DFT results

Compound	Symmetry	System	Functional	E_vac − E_F [eV]
MnCo2As	Fm-3m	(331) surface	r²SCAN	4.5